First-principles data

[r2SCAN+rVV10] bare β-Si₃N₄ (0001) surface, C atom (bonded to 3 C) of intact adsorbed Pt(MeCp)Me3, adsorbate coverage of 0.67 per nm² (remark: the surface is metastable, as it has a lower form; partly dissociated, with a bond stretched by over 18%; at best metastable, as a reacted form is lower): shortest C–C bond length = 1.36 Å, longest C–C bond length = 1.49 Å, Δz above the uppermost heavy atom of the adsorbate-free surface = 3.6 Å
[r2SCAN+rVV10] (0001) face of ruthenium with 25% of its hcp hollows filled by oxygen in a 2×2 superstructure, C atom (bonded to 3 C and N; one of 2 alike) of intact adsorbed Mo(NtBu)2(NMe2)2, adsorbate coverage of 0.57 per nm²: shortest C–C bond length = 1.52 Å, longest C–C bond length = 1.53 Å, C-N bond distance = 1.52 Å, Δz above the uppermost heavy atom of the adsorbate-free surface = 1.9 Å
[r2SCAN+rVV10] ZrO₂(1̄11) (monoclinic, hydroxylated, bridging OH at 4.5 nm⁻²), C atom (bonded to 3 C and Hf; one of 2 alike) of intact adsorbed Hf(MeCp)2Me(OMe), adsorbate coverage of 0.75 per nm²: shortest C–C bond length = 1.40 Å, longest C–C bond length = 1.49 Å, C-Hf bond distance = 2.69 Å, Δz above the uppermost heavy atom of the adsorbate-free surface = 2.8 Å
[r2SCAN+rVV10] hydroxylated α-Al2O3(0001), with 15.3 bridging OH per nm², C atom (in a molecule with no bond to the surface; bonded to 2 C and 2 Co) of intact adsorbed dicobalt hexacarbonyl tert-butylacetylene, coverage 0.73 per nm²: shortest C–C bond length = 1.34 Å, longest C–C bond length = 1.50 Å, C-Co bond distance = 1.98 Å, Δz above the uppermost heavy atom of the adsorbate-free surface = 3.8 Å